First-principles data

| formula | symmetry | case | theory | remark | result | expt. |
|---|---|---|---|---|---|---|
| BaSr2O3 | Immm, no. 71 | - | HSE06 | - | density 5.143 g/cm^3; ⟨dNN⟩ 2.489 Å; lattice constant a 3.727 Å; unit-cell parameter b 4.974 Å; c 12.56 Å; mean distance between the strontium site and the 5 closest atoms 2.458 Å | - |
| Mg5S4Te | I-4m2, no. 119 | - | PBEsol | - | lowest ω_opt(Γ) (< 0 if imaginary) 47.53 cm^-1 | - |
| BaS2 (barium disulfide) | I4/mcm, no. 140 | (001) biaxial strain, ε = +1.5% | r2SCAN | - | lattice constant a 6.458 Å; c 8.128 Å; density 3.946 g/cm^3; ⟨dNN⟩ 2.504 Å; shortest S nearest-neighbour distance 2.109 Å; d_max from S to its first coordination shell 2.109 Å | unstrained BaS2 (YbS2 type, C2/c): density 3.84 g/cm³ (single crystal, X-ray density, X-ray diffraction) |
| V4AuC2P | P-6m2, no. 187 | - | HSE06 | - | ΔHf -0.7 eV/atom | - |
| BeZn3Hg2S5Se | Cm, no. 8 | - | r2SCAN | - | theoretical VBM–CBM gap 1.1 eV | - |
| CuNO3 (cuprous nitrate) | R-3c, no. 167 | - | PBEsol | - | Debye temperature from elastic constants 333.8 K | - |
| Cs4KClI4 | Immm, no. 71 | - | r2SCAN | doubtful: the cell and its end members may not have kept one structure | ΔH_mix relative to Cs5ClI4 (Immm) and K5ClI4 (Immm) 8.104 meV atom⁻¹ | - |
| PtClBr3 | Cc, no. 9 | - | rVV10 | - | hole effective mass (harmonic mean over directions) 1.632 m_e | - |